1. step (CH3)2NNH2* → N(CH3)2* + NH2* on the (110) surface of molybdenum precovered with 1.7 PhEt per nm², 1.75 nm² cell, PhEt: ethylbenzene: harmonic transition-state theory on r2SCAN+rVV10//rev-vdW-DF2 (remark: the same calculation in rev-vdW-DF2 missed its lab check on clean surfaces' barriers; the search may have missed a lower arrangement of the layer; may be too fast, as any rise to the separated fragments isn't counted) log10 of the forward rate constant in s⁻¹ (200 °C) 8.7, log10 of the forward rate constant in s⁻¹ (300 °C) 9.6, log10 of the forward rate constant in s⁻¹ (400 °C) 10.2
2. CH3CHCHC* → CH2CHCHC* + H* on Al/Cu-terminated η2-CuAl(001) (axes b < c < a): harmonic transition-state theory on RPBE//rev-vdW-DF2 log10 of the forward rate constant in s⁻¹ (200 °C) 2.9, log10 of the forward rate constant in s⁻¹ (300 °C) 4.6, log10 of the forward rate constant in s⁻¹ (400 °C) 5.9, log10 of the backward rate constant in s⁻¹ (300 °C, per site at unit coverages) 3.9
3. the reaction HCHO* → HCO* + H* on Ru(0001) precovered with 1.3 dmpd per nm², 1.59 nm² cell, dmpd: 2,4-dimethylpentadienyl: harmonic transition-state theory on r2SCAN+rVV10//rev-vdW-DF2 (remark: the same calculation in rev-vdW-DF2 missed its lab check on clean surfaces' barriers) log10 of the forward rate constant in s⁻¹ (200 °C) 11.8, log10 of the forward rate constant in s⁻¹ (300 °C) 12.1, log10 of the forward rate constant in s⁻¹ (400 °C) 12.3
4. reaction Ni(Cp)* → Ni* + (Cp)* on Ni/Si-terminated NiSi(111) precovered with 10.4 O per nm², periodic surface cell of 1.16 square nanometres: harmonic transition-state theory on r2SCAN+rVV10//rev-vdW-DF2 (remark: the same calculation in rev-vdW-DF2 missed its lab check on clean surfaces' barriers; the surface itself rearranges; the layer rearranges into a lower form than its reference; an adsorbed state may be short-lived; the layer has a lower arrangement that the search missed; the saddle has no imaginary mode on a rigid slab; counts from the reactant's rearranged layer; the top may be too high, as its layer is in a higher form than the reactant's; the search may have missed a lower arrangement of the layer; may include a further rebuilding of the surface) log10 of the forward rate constant in s⁻¹ (200 °C) 6.5, log10 of the forward rate constant in s⁻¹ (300 °C) 7.6, log10 of the forward rate constant in s⁻¹ (400 °C) 8.3